| formula | space group | theory | volume [Å³ per atom] |
|---|---|---|---|
| CdClF | P2_13 | BEEF-vdW | 19 |
| AgBi2FeS5 | P2/m | r2SCAN | 24 |
| terbium orthoborate | R-3c | r2SCAN | 12 |
| HfTiN2Cl2 | P2/m | r2SCAN+rVV10 | 16 |
| BaHgBO3 | C2/m | r2SCAN | 18 |
| Ba2OSe | P4/nmm | r2SCAN+rVV10 | 29 |
| Co7Ir | Fm-3m | r2SCAN | 12 |
| Cd2CrVO6 | P2_1/c | r2SCAN+U | 11 |